Calculated properties

α-magnesium metal by DFT-r2SCAN → mean Bader basin volume V_Bader of Mg 17.9 Å3
Zn2PdMg in I4/mmm, No. 139 by DFT-r2SCAN → mean Bader basin volume V_Bader of Mg 5.4 Å3, mean Bader basin volume V_Bader of Pd 22.0 Å3, mean Bader basin volume V_Bader of Zn 15.8 Å3